{"compound": "(001)-oriented Ca2BN2H surface", "space_group": "Pnma", "system": "terminated by Ca over N, from the bulk band edges", "method": "r2SCAN meta-GGA", "ionization energy [eV]": 5.1}
{"compound": "CaBi2Ta2O9", "space_group": "Cmc21", "system": "Bi on Ta's site", "method": "r2SCAN with HSE06 band edges", "emission width at 300 K (electron capture at charge -1) [eV]": 0.64}
{"compound": "(111)-oriented thiospinel CuTi2S4 surface", "space_group": "Fd-3m", "system": "terminated by Ti over Cu", "method": "r2SCAN meta-GGA", "work function [eV]": 3.2}
{"compound": "(110)-oriented RbAuO surface", "space_group": "I4/mmm", "system": "terminated by Rb2AuO2 over 2 Au, from the bulk band edges", "method": "r2SCAN meta-GGA", "electron affinity [eV]": 1.6}
{"compound": "CrP4 (chromium tetraphosphide)", "space_group": "C2/c", "system": "(001) surface plane, terminated by 2 P over Cr", "method": "r2SCAN meta-GGA", "moment within spheres of topmost atoms (Cr) [μB]": 2.61}
{"compound": "(111)-oriented spinel tritin tetranitride surface", "space_group": "Fd-3m", "system": "terminated by half a layer of Sn over Sn and 3 N", "method": "r2SCAN meta-GGA", "surface energy [J/m2]": 2.2}
{"compound": "CaZrO3 (calcium zirconium trioxide)", "space_group": "R3c", "system": "neutral Zr-site vacancy, Zr-rich", "method": "r2SCAN meta-GGA", "change of net moment [μB]": 0.0}
{"compound": "(110)-oriented FeIr7 surface", "space_group": "Fm-3m", "system": "terminated by half a layer of Ir over FeIr3", "method": "r2SCAN meta-GGA", "tensile surface stress averaged over directions [N/m]": 2.8}
{"compound": "Na3DyCl6", "space_group": "P21/c", "system": "interstitial H, in the growth that favours it most", "method": "r2SCAN+rVV10 with HSE06 band edges", "formation energy with Fermi level in mid gap [eV]": 1.98}
{"compound": "NiAs-type IrSn", "space_group": "P63/mmc", "system": "Ir vacancy (V_Ir) diffusion, path: the easiest", "method": "r2SCAN on a learned potential's paths", "migration barrier [eV]": 2.28}
{"compound": "AgAlGeO4", "space_group": "I-4", "system": "(100) surface, ending in half a plane of O over O, from the bulk band edges", "method": "r2SCAN meta-GGA", "ionization energy [eV]": 7.8}
{"compound": "RbYS2", "space_group": "R-3m", "system": "Zr substitutional on Y", "method": "r2SCAN+rVV10 with HSE06 band edges", "remark": "further charges may be stable", "emission width at 300 K (hole capture at charge 0) [eV]": 0.35}